## magnesium silicon arsenide [R3̄m, rhombohedral], +2% biaxial strain in the (0001) plane
DFT-PBEsol results
lowest optical phonon at the zone centre (negative if imaginary): 115.2 cm⁻¹

## TiS2 [P-3m1]
DFT (LDA) results
lowest optical phonon at the zone centre (negative if imaginary): 195.0 cm⁻¹

## CdKSb [P4/nmm, tetragonal], -0.75% uniaxial strain along [110]
AM05 results
remark: doubtful
lowest optical phonon at the zone centre (negative if imaginary): 35.26 cm⁻¹

## GeBiInTe₄, ultrathin sheet
DFT-r2SCAN results
lowest optical phonon at the zone centre (negative if imaginary): -44.00 cm⁻¹

## tantalum(IV) sulfide, ultrathin sheet, +3% biaxial strain in its plane
PET-MAD-S 1.6 (machine-learned potential) results
lowest optical phonon at the zone centre (negative if imaginary): 207.4 cm⁻¹

## CuGaW2O8 [P2]
DFT-PBEsol results
lowest optical phonon at the zone centre (negative if imaginary): 95.18 cm⁻¹

## ZnCd₄Se₅ [Imm2, orthorhombic]
Stillinger-Weber (force field) results
lowest optical phonon at the zone centre (negative if imaginary): 60.42 cm⁻¹

## CuPt-ordered GaInP₂ [R3m, rhombohedral]
MACE-MPA-0 (machine-learned potential) results
lowest optical phonon at the zone centre (negative if imaginary): 67.78 cm⁻¹